Computed values

Compound; Symmetry; Functional; Remark; Total magnetic moment per atom [μB per atom]
Ba23Sr8PdO32; P4/mmm; r²SCAN0; the magnetic order is undecided; 0.03